Computed values

r2SCAN gives orthorhombic PbHg2SSe2 [Cmc2_1] a lowest zone-center optical phonon frequency (negative if imaginary) of 13.75 cm^-1.